Simulation summary

According to transition-state theory on rev-vdW-DF2//r2SCAN+rVV10, the reaction Ru(EtCp)2 → C14H17Ru* + H* (by C-H scission; Ru(EtCp)2 = bis(ethylcyclopentadienyl)ruthenium) at a full inhibitor layer of (dimethylamino)dimethyl(octyl)silane (bound by SiMe2(nOct)(NMe2) → SiC12H28N* + ½ H2; 1.9 per nm²) on Ru (0001), bare (1.57 nm² surface unit cell, gas-phase pressure of 10 Pa) (remark: not checked against measurements; with estimated vibrations) has an Arrhenius activation energy at 250 °C, relative to the adsorbed state of 1.09 eV, a log10 of the surface reaction rate constant relative to the adsorbed state, k in s⁻¹, T = 250 °C of 2.4, a log10 of the backward rate constant (s⁻¹) at 250 °C of 7.0 and a log10 γ (γ = reaction probability per collision) at 250 °C of -7.7.